DFT results

Crystal & Space group & System & Functional & Result & lab value \\
\hline
O48 Ru1 Ti23 & Cm & - & r2SCAN+U & density 3.79 g/cm³; energy above competing phases 22 meV/atom & - \\
Cu1 Ni1 Ti1 & I4mm & (1 0 3)-oriented surface, ISPIN = 1 & DFT (r2SCAN) & surface energy 2.43 J/m2 & - \\
Bi5 Cu5 O10 Pb4 Se5 Sr1 & P4/n & (0 0 1)-oriented surface & r2SCAN+rVV10 & surface energy 0.24 J/m2 & - \\
K1 N2 Re1 & Cmce & - & r2SCAN+rVV10 & density 5.78 g/cm³; energy above competing phases 94 meV/atom; cohesive energy 4.94 eV/atom; states at Fermi level 0.12 per eV per atom & - \\
K1 Li2 Nb1 S4 & I-42m & - & hybrid DFT (HSE06) & calculated least direct gap 3.03 eV & - \\
Li2 S2 Si1 Te1 & Cmc2$_{1}$ & - & HSE06+D3 & calculated least direct gap 3.35 eV; calculated band gap with spin-orbit coupling 3.26 eV; density 3.07 g/cm³; energy above competing phases 23 meV/atom & - \\
Al1 As4 Ga1 In2 & R3m & - & r2SCAN+rVV10 & bulk modulus 67 GPa & - \\
Cs6Rb3Al3H4F14 & Immm & - & an optimally tuned hybrid with spin-orbit coupling & calculated band gap 7.14 eV & - \\
CrB & Cmcm & - & DFT (r2SCAN) & energy of formation -0.42 eV/atom & formation enthalpy = -75.4 kJ/mol (orthorhombic) \\
Ag1 Ba8 F8 Li3 Na4 Te8 & Pmm2 & - & r2SCAN+rVV10 & net moment 0.00 μB/atom & - \\
Ir3 Si1 Y3 & C2/m & - & DFT (r2SCAN) & net moment 0.00 μB/atom & - \\
Co1 Mn1 P1 & Pnma & (1 1 2)-oriented surface & DFT (r2SCAN) & work function 4.42 eV & - \\